β-silicon nitride (P63/m), Hf_Si-Si_N pair, charge state +4, Cs symmetry
functional: HSE06 at r2SCAN's lattice
remark: further local modes may be missing
bond length Si-N (the shortest at the defect): 1.662 Å